Simulation summary

Calculations on Au3Zn2Al (Cmmm) (at 7.5 GPa) with r2SCAN (remark: without LO-TO splitting) yield a highest zone-center phonon of 278 cm-1.
With LDA, we obtain for RbScTe2 (R-3m) (+0.5% [1-100] uniaxial strain) a volume of 32 Å³/atom.